Calculations on C$_{12}$H$_{10}$F$_{13}$IN$_{2}$S [P-1] with r²SCAN+rVV10 yield a mean Bader charge (C) of 0.86 e, a mean Bader charge (H) of 0.14 e, a mean Bader charge (N) of -1.32 e, a mean Bader charge (S) of 0.26 e, a mean Bader charge (I) of -0.70 e and a mean Bader charge (F) of -0.66 e.
Calculations on Y8GeP3Se4 [R-3m] with r2SCAN yield an interband ε2 (3 eV) of 6.9 and an interband ε2 (5 eV) of 7.3.
Calculations on GaNbTaC [P-6m2] with r2SCAN yield a states at Fermi level with spin-orbit coupling of 0.41 per eV per atom.
With r2SCAN, we obtain for YScGaAl [F-43m] a reflectance (450 nm) of 59 %, a reflectance (550 nm) of 60 %, a reflectance (633 nm) of 59 % and a reflectance (650 nm) of 59 %.
With r2SCAN, we obtain for Rh$_{2}$FeCr [I-4m2] a magnetic moment of 0.24 μB/atom.
Calculations on Ta3Nb3Pt2 [R32] with r2SCAN yield a volume of 17.2 Å³/atom.
Calculations on ferric bromide (FeBr$_{3}$) [R-3] with r²SCAN+U+rVV10 shifted to the HSE06 gap yield a computed onset above band gap of 0.09 eV, an onset of direct absorption at 10 per μm of 2.48 eV, a direct absorption at 589 nm of 0.00 per μm and an efficiency of an ideal solar cell 0.5 μm thick by direct absorption of 14.4 %.
Calculations on α-Ni$_{2}$ThP$_{2}$ with r2SCAN yield an electrons per atom (filled shells, Th 6d) of 2.8, an electrons per atom (filled shells, Th 5f) of 0.7, a band centre from the Fermi level (filled shells, Th 5f) of -2.20 eV, an electrons per atom (filled shells, Ni 3d) of 8.8, a band centre from the Fermi level (filled shells, Ni 3d) of -2.48 eV and an electrons per atom (filled shells, P 3p) of 3.7.
With r2SCAN, we obtain for TbNi12B6 [R-3m] a colour CIELAB (L*) of 79, a colour CIELAB (a*) of 0.00, a colour CIELAB (b*) of 7 and a colour CIELAB (C*) of 7.
With r2SCAN, we obtain for Ga$_{4}$Co$_{5}$La$_{2}$ [Fmmm] a mean Bader basin volume (La) of 21.9 Å³, a mean Bader basin volume (Co) of 15.8 Å³ and a mean Bader basin volume (Ga) of 16.5 Å³.
With r²SCAN+rVV10, we obtain for C$_{7}$H$_{6}$Cl$_{4}$N$_{2}$O$_{2}$ [Cc] a mean Bader charge (C) of 0.58 e, a mean Bader charge (H) of 0.33 e, a mean Bader charge (O) of -1.26 e, a mean Bader charge (N) of -1.35 e and a mean Bader charge (Cl) of -0.19 e.
With r2SCAN, we obtain for Ag$_{5}$Y$_{6}$Sb [Immm] a formation energy of -0.45 eV/atom.
Calculations on MgCaGe [P4/nmm] with r2SCAN yield a nearest neighbours (Mg–Ge) of 2.78 Å and a nearest neighbours (Ca–Ge) of 3.08 Å.
With r2SCAN, we obtain for Sn$_{3}$AlPd$_{4}$La$_{2}$ [P-4m2] a width of hyperbolic range of 0.00 eV and a mean interband ε2 from 800 to 2500 nm of 27.
With r²SCAN+rVV10, we obtain for Fr$_{2}$HF [I4$_{1}$/amd] a volume of 30.1 Å³/atom.
Calculations on Sn$_{2}$Ge$_{2}$O$_{7}$ [P-1] with r2SCAN yield a formation energy of -1.68 eV/atom.
With r²SCAN+U+rVV10, we obtain for CuCsCl$_{2}$F [I4/mmm] a field gradient Vzz (Cs) of -3.71 ×10²¹ V/m², a field gradient's asymmetry (Cs) of 0.00, a quadrupole coupling size (Cs) of 0.308 MHz, a highest NQR line (Cs) of 0.066 MHz, a field gradient Vzz (Cl) of 17.8 ×10²¹ V/m² and a field gradient's asymmetry (Cl) of 0.17.
Calculations on ZrGaBiO$_{5}$ [C2/c] with r2SCAN yield a formation energy of -2.37 eV/atom.
Calculations on strontium orthotitanate (Sr$_{2}$TiO$_{4}$) [P2$_{1}$/c] with r2SCAN yield a shear modulus of 39.2 GPa, a Young's modulus of 102 GPa, a Poisson ratio of 0.30, a density of 4.40 g/cm³, a hydrostatic bulk modulus of 84.6 GPa and a universal anisotropy index of 0.44. In the lab, Sr2TiO4 (I4/mmm) shows a density of 4.7 g/cm³.
Calculations on PdBaSi$_{4}$ [C2/m] with r2SCAN yield a nearest neighbours (Si–Si) of 2.41 Å, a nearest neighbours (Pd–Si) of 2.45 Å and a nearest neighbours (Ba–Si) of 3.20 Å.
With r2SCAN, we obtain for lithium nitridoborate (Li$_{3}$BN$_{2}$) [I4$_{1}$/amd] a bulk over shear modulus of 1.62, a longitudinal sound speed of 8.65 km/s, a transverse sound speed of 5.03 km/s, a mean sound speed of 5.58 km/s, a Debye temperature of 792 K and a minimum lattice thermal conductivity of 2.4 W/(m K).
Calculations on CrAgTe$_{2}$ [R3m] with r²SCAN+rVV10 yield a shear modulus of 20.2 GPa, a Young's modulus of 54.5 GPa, a Poisson ratio of 0.35, a density of 6.67 g/cm³, a hydrostatic bulk modulus of 57.9 GPa and a universal anisotropy index of 0.62.
Calculations on HfHg$_{3}$S$_{2}$Cl$_{6}$ [P2$_{1}$/c] with r²SCAN+rVV10 yield an electrons per atom (filled shells, Hg 5d) of 9.9, a band centre from the valence band top (filled shells, Hg 5d) of -5.53 eV, an electrons per atom (filled shells, Hf 5d) of 2.4, an electrons per atom (filled shells, S 3p) of 4.7, a band centre from the valence band top (filled shells, S 3p) of -2.15 eV and an electrons per atom (filled shells, Cl 3p) of 5.5.
Calculations on PtIr$_{4}$Rh$_{4}$ [I4/mmm] with r2SCAN (remark: metallic, and in good metals electrons carry most of the heat) yield a bulk over shear modulus of 1.75, a longitudinal sound speed of 5.63 km/s, a transverse sound speed of 3.21 km/s, a mean sound speed of 3.57 km/s, a Debye temperature of 439 K and a minimum lattice thermal conductivity of 1.1 W/(m K).